r2SCAN on r2SCAN+rVV10 geometries predicts that intact adsorbed AlEt3 on amorphous InGaZnO4 with a surface OH density of 6.9 nm⁻² (coverage 0.86 per nm²) (remark: one small patch, and a learned potential made the glass; the surface is metastable, as it has a lower form; at best metastable, as a reacted form is lower) has a vacuum-level shift upon adsorption (vs. the adsorbate-free surface) of 0.42 eV.
r2SCAN+rVV10 gives the reaction Si-O + NH3 → Si-NH2 + H-O of one molecule with one Si-O bond in SiO2 glass (at one 1.63 Å bond picked as typical, with the attacked Si bonded to 4 O, and the leaving O to 2 Si at an angle of 126° to the bond, with the molecule beside it, before it reacts) (remark: a learned potential made the glass; other bonds change too) a net atomic charge on the attacked Si (Bader) of 3.26 e, a partial charge (Bader) on the leaving O of -1.63 e, a Bader charge on the N atom of the molecule of -1.34 e and a partial charge (Bader) on the transferred H of 0.46 e.
rev-vdW-DF2 gives C2H2(ads) → 2 CH(ads) on Ru(0001) with 3.9 preadsorbed O atoms per nm² (1.02 nm² cell) a d_TS(C–C) of the breaking bond of 2.28 Å, a rigid-slab imaginary frequency at the first-order saddle point, given as a positive number of 187 cm^-1, a q_Bader(ads) at the TS of -0.76 e and a change in forward activation energy on including zero-point energy of -0.05 eV.
one-shot HSE06 on r2SCAN+rVV10 orbitals and geometries predicts that a slab model of the monoclinic HfO2 (111) surface (P21/c, free-standing, 5 cation layers) (at -1.5% biaxial strain, bare) (remark: not checked against measurements) has a surface energy σ (mean of both faces, relative to the equally strained crystal) of 1.28 J m-2, an E − E_bulk(monoclinic P21/c, unstrained) of 400.5 meV per cation and an energy of the corresponding bulk at the same strain with respect to unstrained monoclinic (P21/c) bulk of 23.7 meV per cation.